| crystal | case | method | maximum distance from Ge to its first-shell neighbors [angstrom] | avg. transverse strain εT [%] |
|---|---|---|---|---|
| orthorhombic GeS | [010] axis strained uniaxially by -2% | rev-vdW-DF2 | 2.471 | 1.134 |